{"formula": "β-Si₃N₄", "sg": "P6₃/m", "case": "complex formed by P incorporated on the Si sublattice and an O interstitial (P_Si–Oᵢ), net spin moment: 0 μB for charge +1, 1 μB for charge 0, metastable defect configuration for charge +1", "xc": "HISS", "remark": "it has rearranged away from the named sites; a lower electronic state was found; the pair isn't bound at some charges; one vibration describes it poorly; such values missed their lab check", "Huang Rhys factor (charge +1, from the geometry of charge 0)": 21, "effective phonon energy (charge +1, along the +1/0 configuration coordinate) [meV]": 93, "Huang Rhys factor (charge 0, from the geometry of charge +1)": 100, "effective phonon energy (charge 0, along the +1/0 configuration coordinate) [meV]": 42}
{"formula": "hexagonal BN", "case": "B-on-N antisite defect (BN), spin-polarized, total moment 1 μB at charge state +1 and 0 μB at charge state 0", "xc": "HSE06 hybrid DFT", "remark": "one vibration describes it poorly; such values missed their lab check", "Huang Rhys factor (charge +1, from the geometry of charge 0)": 22, "effective phonon energy (charge +1, along the +1/0 configuration coordinate) [meV]": 30, "Huang Rhys factor (charge 0, from the geometry of charge +1)": 83, "effective phonon energy (charge 0, along the +1/0 configuration coordinate) [meV]": 15, "emission width at 0 K (electron capture at charge +1) [eV]": 0.38}
{"formula": "α-quartz SiO2", "sg": "P3221", "case": "vacancy of Si next to interstitial H, net spin 0 μB at charge -1 and 1 μB at charge -2", "xc": "HSE06 hybrid DFT", "remark": "a lower electronic state was found; one charge is never the lowest (negative U); one vibration describes it poorly; such values missed their lab check", "Huang Rhys factor (charge -1, from the geometry of charge -2)": 60, "effective phonon energy (charge -1, along the -1/-2 configuration coordinate) [meV]": 48, "effective phonon energy (charge -2, along the -1/-2 configuration coordinate) [meV]": 30}
{"formula": "monoclinic HfO₂", "case": "complex formed by N incorporated on the O sublattice and Ta incorporated on the Hf sublattice (NO–TaHf), at the O site with 3 Hf neighbors (average distance 2.08 Å), spin moment 0 μB in the +2 charge state and 1 μB in the +1 charge state", "xc": "DD-r2SCAN", "remark": "one charge is never the lowest (negative U); a lower electronic state was found; one vibration describes it poorly; such values missed their lab check", "Huang Rhys factor (charge +2, from the geometry of charge +1)": 32, "effective phonon energy (charge +2, along the +2/+1 configuration coordinate) [meV]": 67, "Huang Rhys factor (charge +1, from the geometry of charge +2)": 98, "effective phonon energy (charge +1, along the +2/+1 configuration coordinate) [meV]": 39}
{"formula": "corundum (Al₂O₃)", "case": "Cu interstitial (Cuᵢ), net spin moment: 1 μB for charge 0, 0 μB for charge -1, metastable defect configuration for charge -1", "xc": "DD-r2SCAN", "remark": "one charge is never the lowest (negative U); one vibration describes it poorly; such values missed their lab check", "Huang Rhys factor (charge 0, from the geometry of charge -1)": 69, "effective phonon energy (charge 0, along the 0/-1 configuration coordinate) [meV]": 22, "Huang Rhys factor (charge -1, from the geometry of charge 0)": 56, "effective phonon energy (charge -1, along the 0/-1 configuration coordinate) [meV]": 21, "emission width at 0 K (hole capture at charge -1) [eV]": 0.58}
{"formula": "cubic Y₂O₃", "sg": "Ia-3", "case": "Co incorporated on the Y sublattice (CoY), on Y bonded to 6 O at 2.28 Å on average, magnetization 3 μB per cell at charge -1 and 2 μB per cell at charge -2, not the lowest-energy form at charge -1", "xc": "HISS", "remark": "one vibration describes it poorly; such values missed their lab check", "Huang Rhys factor (charge -1, from the geometry of charge -2)": 60, "effective phonon energy (charge -1, along the -1/-2 configuration coordinate) [meV]": 23, "Huang Rhys factor (charge -2, from the geometry of charge -1)": 67, "effective phonon energy (charge -2, along the -1/-2 configuration coordinate) [meV]": 20}